compound	symmetry	theory	remark	result
SrCa2BN3	No. 123	r2SCAN + spin-orbit coupling	The undoped crystal's own electrons and holes change the coefficient by 10 μV/K or more up to 10¹⁹ per cm³ at 600 K and up to 10¹⁹ at 900 K, and the second set's often at heavier doping and lower temperature too. Those values, of which some even have their sign reversed, hang on the gap, and on giving electrons and holes the same relaxation time. r2SCAN usually makes a gap too narrow. HSE06 gives these bands a gap of 0.87 eV	a-axis Seebeck coefficient αa (undoped, T = 300 K) 16 μV/K; a-axis Seebeck coefficient αa (undoped, T = 600 K) 39 μV/K; a-axis Seebeck coefficient αa (undoped, T = 900 K) 45 μV/K; thermopower S (undoped, c direction, 300 K) -883 μV/K; thermopower S (undoped, c direction, 600 K) -501 μV/K; thermopower S (undoped, c direction, 900 K) -377 μV/K
3R-CaSi2	No. 166	r2SCAN + spin-orbit coupling	The undoped crystal's own electrons and holes change the coefficient by 10 μV/K or more up to 10²⁰ per cm³ at 300 K, up to 10²¹ at 600 K and up to 10²¹ at 900 K, and the second set's often at heavier doping and lower temperature too. Those values, of which some even have their sign reversed, hang on the overlap, and on giving electrons and holes the same relaxation time. r2SCAN can close a real gap	intrinsic Seebeck coefficient at 300 K -35 μV/K; intrinsic Seebeck coefficient at 600 K -53 μV/K; intrinsic Seebeck coefficient at 900 K -61 μV/K
InSiTe3	No. 162	r2SCAN + spin-orbit coupling	The undoped crystal's own electrons and holes change the coefficient by 10 μV/K or more up to 10¹⁸ per cm³ at 600 K and up to 10¹⁹ at 900 K, and the second set's often at heavier doping and lower temperature too. Those values, of which some even have their sign reversed, hang on the gap, and on giving electrons and holes the same relaxation time. r2SCAN usually makes a gap too narrow. HSE06 gives these bands a gap of 0.81 eV	intrinsic Seebeck coefficient at 300 K 30 μV/K; intrinsic Seebeck coefficient at 600 K -99 μV/K; intrinsic Seebeck coefficient at 900 K -134 μV/K
WSeS	No. 164	HSE06 + spin-orbit coupling	-	intrinsic Seebeck coefficient at 900 K -164 μV/K